Compound & Space group & Method & Result & measured \\
\hline
Y2ScAlO6 & Fm-3m, cubic & GGA-PBE & direction-averaged hole mass m_h (harmonic mean) 0.835 m0 & - \\
β-silicon carbide & - & GGA-PBEsol & static relative permittivity 10 & static permittivity = 10 (3C) \\